Calculated properties

PdNiSi2 (space group Pmn21), (010) surface, 10.7 Å film / DFT (r2SCAN) / DOS near EF (about ±0.2 eV): 0.305 states/eV per atom
TiAl2(1 0 0) surface (space group Cmmm), 3.9 Å film / DFT (PBEsol) / DOS near EF (about ±0.2 eV): 0.790 states/eV per atom
MnTiAsSb(11-20) surface (space group P3m1), 7.5 Å film / DFT (PBEsol) / DOS near EF (about ±0.2 eV): 0.713 states/eV per atom / spin polarisation near the Fermi level: 4.20 % / max. atomic spin moment ms: 3.739 μ_B
beta-nickel hydride / DFT (PBE) (remark: doubtful) / DOS near EF (about ±0.2 eV): 0.419 states/eV per atom
α-scandium / DFT (LDA) / DOS near EF (about ±0.2 eV): 2.055 states/eV per atom / ⟨vF⟩: 2.280 10⁵ m/s
Zr2AlN3(0 0 1) surface (space group I4/mmm), 20.0 Å film / DFT (PBE) / DOS near EF (about ±0.2 eV): 0.296 states/eV per atom
α-titanium (space group P63/mmc) / PW91 / DOS near EF (about ±0.2 eV): 1.097 states/eV per atom / ⟨vF⟩: 2.706 10⁵ m/s
CuSnO2 (space group P4mm), two-dimensional structure, 3 layers / DFT (LDA) (remark: doubtful) / DOS near EF (about ±0.2 eV): 0.483 states/eV per atom
germanium / PBE+rVV10L (remark: doubtful) / DOS near EF (about ±0.2 eV): 0.018 states/eV per atom
LaZrBr2 (space group R3m), sheet, 3 layers / PBE+D3(BJ) / DOS near EF (about ±0.2 eV): 1.130 states/eV per atom
MoMn (space group Cmmm) / DFT (PBEsol) / DOS near EF (about ±0.2 eV): 0.982 states/eV per atom / ⟨vF⟩: 4.311 10⁵ m/s / spin polarisation near the Fermi level: 39.72 % / max. atomic spin moment ms: 1.520 μ_B
ordered PtSSe0.5Te0.5 (space group P3m1), two-dimensional structure, 2 layers / DFT (PBE) (remark: doubtful) / DOS near EF (about ±0.2 eV): 0.156 states/eV per atom
TiNbO4 (space group Cmmm) / DFT (PBE) / DOS near EF (about ±0.2 eV): 0.605 states/eV per atom
europium telluride(0 0 1) surface (space group Fm-3m), 9.6 Å film / DFT (PBEsol) (remark: doubtful) / DOS near EF (about ±0.2 eV): 0.717 states/eV per atom / spin polarisation near the Fermi level: 91.18 %
PtFe, (110) film, about 8 Å thick, with Ru for the outermost Fe / DFT (LDA) / DOS near EF (about ±0.2 eV): 1.519 states/eV per atom / spin polarisation near the Fermi level: 17.45 % / max. atomic spin moment ms: 2.677 μ_B
rhodium(1 1 1) surface, 4.4 Å film / DFT (PBEsol) (remark: doubtful) / DOS near EF (about ±0.2 eV): 1.861 states/eV per atom
RuIr(11-20) surface (space group P-6m2), 8.1 Å film / PW91 / DOS near EF (about ±0.2 eV): 1.524 states/eV per atom
ε-iron / DFT (PBE) / DOS near EF (about ±0.2 eV): 1.270 states/eV per atom / ⟨vF⟩: 3.493 10⁵ m/s
tantalum diselenide (space group P63/mmc) / optB88-vdW / DOS near EF (about ±0.2 eV): 0.823 states/eV per atom
TiMoN2(10-10) surface (space group P-3m1), 4.9 Å film / DFT (PBE) / DOS near EF (about ±0.2 eV): 0.561 states/eV per atom
ordered Pd2Ge0.5Si0.5 (space group C2/m) / DFT (PBE) / DOS near EF (about ±0.2 eV): 0.339 states/eV per atom
Ni3Cd2Sn2(1 1 0) surface (space group C2/m), 8.0 Å film / DFT (PBE) / DOS near EF (about ±0.2 eV): 0.665 states/eV per atom
MgYAg(10-10) surface (space group P-62m), 13.1 Å film / optB88-vdW / DOS near EF (about ±0.2 eV): 0.984 states/eV per atom
LiFeSSe (space group P3m1), (11-20) surface, 8.8 Å film / DFT (PBEsol) (remark: doubtful) / DOS near EF (about ±0.2 eV): 0.733 states/eV per atom
CsCl-type ScRu / DFT (r2SCAN) / DOS near EF (about ±0.2 eV): 0.839 states/eV per atom / ⟨vF⟩: 5.582 10⁵ m/s
La3Mg(1 1 1) surface (space group Pm-3m), 11.6 Å film / DFT (PBE) / DOS near EF (about ±0.2 eV): 1.461 states/eV per atom
ordered W0.5Mo0.5N(1 0 0) surface (space group Pnnm), 9.9 Å film / DFT (PBEsol) / DOS near EF (about ±0.2 eV): 0.456 states/eV per atom
rock-salt TiC (space group Fm-3m), (110) surface, 15.3 Å film / DFT (PBE) / DOS near EF (about ±0.2 eV): 0.327 states/eV per atom
WMo2C3 (space group Cm), (010) surface, 8.7 Å film / DFT (PBEsol) / DOS near EF (about ±0.2 eV): 0.424 states/eV per atom
gold monoselenide(0 1 0) surface (space group C2/m), 7.5 Å film / revPBE / DOS near EF (about ±0.2 eV): 0.293 states/eV per atom
ordered W0.5Mo0.5InAs(1 0 0) surface (space group C2/m), 18.7 Å film / DFT (PBEsol) / DOS near EF (about ±0.2 eV): 0.831 states/eV per atom
CdMn3Te4(10-10) surface (space group P-3m1), 3.7 Å film / RPBE (remark: not the ground state) / DOS near EF (about ±0.2 eV): 0.471 states/eV per atom / spin polarisation near the Fermi level: 55.41 % / max. atomic spin moment ms: 4.213 μ_B